wurtzite GaN (space group P63mc), Ca on Ga's site next to Sn on Ga's site, charge 0, atom: Ca with 4 N at 2.21 to 2.26 Å, part of the defect by r2SCAN ΔSCF (remark: such values missed their lab check, which had only other elements) → core-level Ca 2p binding-energy shift (relative to Ca on Ga's site at charge -1) 0.41 eV, initial-state part of the Ca 2p shift (relative to Ca on Ga's site at charge -1) 0.40 eV, final-state (screening) part of the Ca 2p shift (relative to Ca on Ga's site at charge -1) 0.01 eV